Computed values

formula  system  theory  remark  result
hydroxylated α-Al₂O₃(0001) (15.3 bridging OH/nm²)  C atom (in C2H6Si; bonded to 3 H and Si; one of 2 alike) of the adsorbed product of the step O-H* + O-SiMe2(NMe2)* → (O)2SiMe2* + HNMe2 (earlier: SiMe2(NMe2)2 binds at O-H and loses NMe2 as HNMe2), areal coverage of 0.73 per square nanometer  r2SCAN ΔSCF on r2SCAN+rVV10 geometries  its lab check passed, but had no case like this; the product may have lower forms  core-level C 1s binding energy (from the vacuum level of the adsorbate-free surface, calibrated to one measured line) 288.13 eV
HfO₂(-111) (monoclinic, hydroxylated, 2.3 terminal OH nm⁻² + 2.3 bridging OH nm⁻²)  C atom (bonded to 3 H and Al, and to Hf of the surface) of intact adsorbed AlMe2(OiPr), areal coverage of 0.76 per square nanometer  PBEsol ΔSCF on r2SCAN+rVV10 geometries  its lab check passed, but had no case like this  core-level C 1s binding energy (from the vacuum level of the adsorbate-free surface, calibrated to one measured line) 288.20 eV
bare Ge(100) p(2×2) surface with tilted dimers  C atom (bonded to 3 H and N; one of 2 alike) of intact adsorbed SiMe3(NMe2), areal coverage of 0.78 per square nanometer  HSE06 ΔSCF on r2SCAN+rVV10 geometries  its lab check passed, but had no case like this  core-level C 1s binding energy (from the vacuum level of the adsorbate-free surface, calibrated to one measured line) 290.67 eV
hydroxylated α-cristobalite SiO₂(101) (single silanols, 4.9 OH/nm²)  C atom (in C12H15HfS; bonded to H, 2 C and Hf; one of 8 alike) of the adsorbed product of the step O-Hf(MeCp)2(OMe)* + H2S → O-Hf(MeCp)2(SH)* + MeOH (earlier: Hf(MeCp)2Me(OMe) binds at O-H and loses Me as CH4), areal coverage of 0.61 per square nanometer  PBEsol ΔSCF on r2SCAN+rVV10 geometries  its lab check passed, but had no case like this; the product may have lower forms  core-level C 1s binding energy (from the vacuum level of the adsorbate-free surface, calibrated to one measured line) 290.24 eV
β-Si₃N₄(0001) surface with 6.0 OH and 6.0 NH groups per nm²  C atom (in C6H18HfN3; bonded to 3 H and N; one of 6 alike) of the adsorbed product of the step O-H* + Hf(NMe2)4 → O-Hf(NMe2)3* + HNMe2, areal coverage of 0.67 per square nanometer  HSE06 ΔSCF on r2SCAN+rVV10 geometries  its lab check passed, but had no case like this; the surface is metastable, as it has a lower form; the product may have lower forms  core-level C 1s binding energy (from the vacuum level of the adsorbate-free surface, calibrated to one measured line) 291.07 eV
Mo(110), with half a layer of O in threefold hollows (2×1)  C atom (bonded to 2 H and 2 C; one of 2 alike) of intact adsorbed BuOH, coverage 0.89 per nm²  r2SCAN ΔSCF on r2SCAN+rVV10 geometries  its lab check passed, but had no case like this; the hole is probably overscreened in this small cell  core-level C 1s binding energy (from the Fermi level, calibrated to one measured line) 285.11 eV
Ir(111) surface with a 1/4 ML (2×2) oxygen overlayer in fcc hollow sites  C atom (bonded to O and 2 C) of intact adsorbed acetylacetone (enol), areal coverage of 0.98 per square nanometer  r2SCAN ΔSCF on r2SCAN+rVV10 geometries  its lab check passed, but had no case like this; a bond of the surface opens  core-level C 1s binding energy (from the Fermi level, calibrated to one measured line) 285.69 eV
gaseous N,N'-diisopropyl-N'',N''-dimethylguanidine (Hguan)  C atom (bonded to 3 H and C; C-C 1.52 Å; one of 2 alike), molecule in vacuo  PBEsol ΔSCF on r2SCAN+rVV10 geometries  -  core-level C 1s binding energy (from the vacuum level, calibrated to one measured line) 289.92 eV; core-level C 1s binding-energy shift (relative to C bonded to 4 H in gaseous CH4) -0.92 eV
bare amorphous InGaZnO4  C atom (in C5HF6O2; bonded to O and 2 C; one of 2 alike) of reacted hexafluoroacetylacetone (enol) (split into C5HF6O2 (on In and Zn) and H (on O)), coverage 0.86 per nm²  PBEsol ΔSCF on r2SCAN+rVV10 geometries  its lab check passed, but had no case like this; one small patch, and a learned potential made the glass; other products may be lower; less sure, as electrons probably drifted into a level that the hole pulls down  core-level C 1s binding energy (from the vacuum level of the adsorbate-free surface, calibrated to one measured line) 293.18 eV
Si(100)-(2×1) with one OH and one H coadsorbed on each dimer in a non-alternating arrangement along the row  C atom (in C5H9N2, which has no bond to the surface; bonded to 3 H and N; C-N 1.45 Å) of reacted 1,3-dimethylimidazol-2-ylidene (turned into C5H9N2 (with H from the slab, with no bond to the surface)), areal coverage of 0.85 per square nanometer  r2SCAN ΔSCF on r2SCAN+rVV10 geometries  other products may be lower  core-level C 1s binding energy (from the vacuum level of the adsorbate-free surface, calibrated to one measured line) 292.21 eV
bare NiAl (110) substrate  C atom (in C2H6In; bonded to 3 H and In; one of 2 alike) of reacted InMe3 (split into C2H6In (on Al and Ni) and CH3 (on Al and Ni)), areal coverage of 1.08 per square nanometer  PBEsol ΔSCF on r2SCAN+rVV10 geometries  its lab check passed, but had no case like this; other products may be lower  core-level C 1s binding energy (from the Fermi level, calibrated to one measured line) 283.28 eV
clean Ru(0001)  C atom (in C8H10O2Ru; bonded to 2 H, C and Ru; one of 2 alike) of the adsorbed product of the step Ru(dmbd)(CO)3 → Ru(dmbd)(CO)2* + CO* (dmbd = 2,3-dimethylbutadiene), areal coverage of 0.99 per square nanometer  PBEsol ΔSCF on r2SCAN+rVV10 geometries  its lab check passed, but had no case like this; the product may have lower forms; a charge-transfer final state, so the main line may lie higher  core-level C 1s binding energy (from the Fermi level, calibrated to one measured line) 283.71 eV
bare RuAl (110) substrate  C atom (bonded to 3 H and C) of intact adsorbed EtSH, areal coverage of 1.00 per square nanometer  PBEsol ΔSCF on r2SCAN+rVV10 geometries  its lab check passed, but had no case like this; at best metastable, as a reacted form is lower; the hole is probably overscreened in this small cell  core-level C 1s binding energy (from the Fermi level, calibrated to one measured line) 285.31 eV
gaseous 1-dimethylamino-2-methyl-2-propanol (Hdmamp)  C atom (bonded to O and 3 C), molecule in vacuo  RPBE ΔSCF on r2SCAN+rVV10 geometries  -  core-level C 1s binding energy (from the vacuum level, calibrated to one measured line) 291.71 eV; core-level C 1s binding-energy shift (relative to C bonded to 4 H in gaseous CH4) 0.87 eV
Si-terminated bare CoSi₂(111) surface (outermost trilayer Si-Co-Si)  C atom (bonded to 3 H and Si; one of 3 alike) of intact adsorbed SiMe3(OH), areal coverage of 0.91 per square nanometer  PBEsol ΔSCF on r2SCAN+rVV10 geometries  its lab check passed, but had no case like this; the hole is probably overscreened in this small cell  core-level C 1s binding energy (from the Fermi level, calibrated to one measured line) 284.63 eV
clean Co(0001)  C atom (in C4H10Ga; bonded to 2 H, C and Ga; one of 2 alike) of reacted GaEt3 (split into C4H10Ga (on Co) and C2H5 (on Co)), areal coverage of 1.19 per square nanometer  PBEsol ΔSCF on r2SCAN+rVV10 geometries  its lab check passed, but had no case like this; other products may be lower  core-level C 1s binding energy (from the Fermi level, calibrated to one measured line) 283.28 eV